Simulation summary

[r2SCAN] Al4GeS4 (Pa-3): ΔE(VB1–VB2) = 0.00 eV
[r2SCAN] KBe2AsH2 (Cmcm): ΔE(VB1–VB2) = 0.15 eV
[r²SCAN+rVV10] 2H-WSe2: ΔE(VB1–VB2) = 0.43 eV
[r²SCAN+rVV10] rubidium strontium iridium chloride RbSrIrCl6 (P312): ΔE(VB1–VB2) = 0.01 eV
[r2SCAN] BaSeO3 (P21/c): ΔE(VB1–VB2) = 0.00 eV
[r2SCAN] thallium silver rhodium fluoride TlAg2RhF6 (R-3): ΔE(VB1–VB2) = 0.16 eV
[r²SCAN+rVV10] C14H12AgN3O5 (P-1): ΔE(VB1–VB2) = 0.00 eV
[r²SCAN+rVV10] SbSeF (P3m1): ΔE(VB1–VB2) = 1.31 eV
[r2SCAN] BaBiAtO6 (P312): ΔE(VB1–VB2) = 0.95 eV
[r2SCAN] Fr2Sn(NH2)6 (P-3): ΔE(VB1–VB2) = 0.00 eV
[r²SCAN+rVV10] C16H26O2S2 (P-1): ΔE(VB1–VB2) = 0.06 eV
[r²SCAN+rVV10] C2H3Cl3GaN (Pnma): ΔE(VB1–VB2) = 0.00 eV
[r²SCAN+rVV10] TlSr2YCl8 (P2/m): ΔE(VB1–VB2) = 0.95 eV
[r²SCAN+rVV10] barium strontium sulfide BaSrS2 (P4/mmm): ΔE(VB1–VB2) = 0.00 eV
[r2SCAN] Y3AsS6 (Cmc21): ΔE(VB1–VB2) = 0.22 eV
[r²SCAN+rVV10] potassium tin bromide K6SnBr8 (R-3): ΔE(VB1–VB2) = 0.74 eV
[r²SCAN+rVV10] Ca2SeAt2 (R-3m): ΔE(VB1–VB2) = 0.00 eV
[r2SCAN] BaMg2Si2O7 (C2/c): ΔE(VB1–VB2) = 0.00 eV
[r2SCAN] chalcopyrite BeSiN2 (I-42d): ΔE(VB1–VB2) = 0.00 eV
[r2SCAN] pyrochlore In2Si2O7: ΔE(VB1–VB2) = 0.00 eV
[r²SCAN+rVV10] Ba2MgBi2 intermetallic (Cmc21): ΔE(VB1–VB2) = 0.05 eV
[r²SCAN+rVV10] C15H16O4 (P21): ΔE(VB1–VB2) = 0.00 eV
[r²SCAN+rVV10] C16H17NO4S2 (P-1): ΔE(VB1–VB2) = 0.13 eV
[r²SCAN+rVV10] monoclinic H6TeO6: ΔE(VB1–VB2) = 0.00 eV